{"formula": "gaseous Cr(CO)5(PH3)⁺", "case": "cation of: pentacarbonyl(phosphine)chromium", "xc": "ωB97M-V//ωB97X-D3(BJ)", "ground-state spin multiplicity": 2}
{"formula": "gaseous Mo(PH2)Cl4", "xc": "ωB97M-V//ωB97X-D3(BJ)", "ground-state spin multiplicity": 2}
{"formula": "gaseous CrCp(CO)(NO)", "case": "name: carbonyl(cyclopentadienyl)(nitrosyl)chromium", "xc": "ωB97M-V//ωB97X-D3(BJ)", "remark": "spin-contaminated", "ground-state spin multiplicity": 3}
{"formula": "gaseous Pt(NH2)4F2", "xc": "ωB97M-V//ωB97X-D3(BJ)", "remark": "spin-contaminated", "ground-state spin multiplicity": 1}
{"formula": "gaseous MoCl2I2", "xc": "ωB97M-V//ωB97X-D3(BJ)", "ground-state spin multiplicity": 3}
{"formula": "gaseous CoOCl2", "xc": "ωB97M-V//ωB97X-D3(BJ)", "ground-state spin multiplicity": 4}
{"formula": "gaseous Mo(CH3C(O)O)Cl4", "xc": "ωB97M-V//ωB97X-V", "ground-state spin multiplicity": 2}
{"formula": "gaseous NiCl2(tmeda)⁻", "case": "rearranged, anion of: dichloro(tetramethylethylenediamine)nickel", "xc": "ωB97M-V//ωB97X-D3(BJ)", "ground-state spin multiplicity": 2}
{"formula": "gaseous Ru(OOH)F4", "xc": "ωB97M-V//ωB97X-D3(BJ)", "ground-state spin multiplicity": 4}
{"formula": "gaseous Mo(NH2)2Cl3", "xc": "ωB97M-V//ωB97X-D3(BJ)", "ground-state spin multiplicity": 2}
{"formula": "gaseous ReF5I", "xc": "ωB97M-V//ωB97X-D3(BJ)", "ground-state spin multiplicity": 2}